[rev-vdW-DF2] a vacancy of Se beside a vacancy of Se across the layer in free-standing monolayer GeSe (puckered) (remark: the same atoms are lower as another defect; not checked against measurements): binding energy (positive means attraction) for neutral pair from neutral constituents = 0.78 eV
[r2SCAN+rVV10//PBE0-D3(BJ)] the gas-phase reaction WO2F → WO2 + F: heat of reaction, ΔH, at 298 K = 612.8 kJ/mol